DFT-r2SCAN predicts that rhombohedral Tl2Hf5N4 (R-3m, No. 166) has a net magnetization of 0.00 μB per atom. DFT-r2SCAN predicts that triclinic Hf7AsO16 (P1, No. 1) has a net magnetization of 0.00 μB per atom. DFT-r2SCAN gives rhombohedral Ac3AsS3 (R3c, No. 161) a net magnetization of 0.00 μB per atom. r2SCAN+U+rVV10 predicts that monoclinic Sr5CuO3(O2)3 (P2/m, No. 10) has a net magnetization of 0.00 μB per atom. r2SCAN+rVV10 predicts that Cs2MgSnSe4 (I-42m) has a net magnetization of 0.00 μB per atom. DFT-r2SCAN gives LiCu2Mg2Be2Al3S10 (P21) a net magnetization of 0.00 μB per atom. DFT-r2SCAN gives orthorhombic NiRhTaTe2 (Pnma, No. 62) a net magnetization of 0.00 μB per atom. DFT-r2SCAN gives triclinic Li3V(SO4)3 (P-1, No. 2) (remark: the magnetic order is undecided) a net magnetization of 0.11 μB per atom. DFT-r2SCAN predicts that tetragonal Sc2ZrTaRu4 (P4/mmm, No. 123) has a net magnetization of 0.00 μB per atom. r2SCAN+rVV10 predicts that T2-MgAl2C2 has a net magnetization of 0.00 μB per atom. DFT-r2SCAN gives tetragonal ordered Hg0.2Cd0.8O (I4/m, No. 87) a net magnetization of 0.00 μB per atom. DFT-r2SCAN gives BaSrCa4Ru8Si8 (P-42m) a net magnetization of 0.00 μB per atom. DFT-r2SCAN gives monoclinic Ba24Zr3RuO31S (Cm, No. 8) (remark: the magnetic order is undecided) a net magnetization of 0.03 μB per atom. DFT-r2SCAN predicts that Ta10C9 (C2/m) has a net magnetization of 0.00 μB per atom. DFT-r2SCAN gives orthorhombic CuAl (Pmma, No. 51) a net magnetization of 0.00 μB per atom. r2SCAN+rVV10 gives rhombohedral Ca2Be3SnAs4 (R-3m, No. 166) a net magnetization of 0.00 μB per atom. DFT-r2SCAN gives trigonal MgNbO3 (P-3c1, No. 165) a net magnetization of 0.00 μB per atom. r2SCAN+rVV10 predicts that Ba2AgAs (R-3m) has a net magnetization of 0.00 μB per atom. DFT-HSE06 predicts that LaInN2 (Pnma) has a net magnetization of 0.00 μB per atom. r2SCAN+rVV10 predicts that orthorhombic Rb2NaInAs2 (Ibam, No. 72) has a net magnetization of 0.00 μB per atom. DFT-r2SCAN predicts that Sc2WO6 (P-31m) has a net magnetization of 0.00 μB per atom. r2SCAN+rVV10 gives MgGaAlTe2Se2 (C2) a net magnetization of 0.00 μB per atom. DFT-PBEsol predicts that cubic PtSi2 (Fm-3m, No. 225) has a net magnetization of 0.00 μB per atom. DFT-r2SCAN predicts that orthorhombic MgSO4 (Pnma, No. 62) has a net magnetization of 0.00 μB per atom.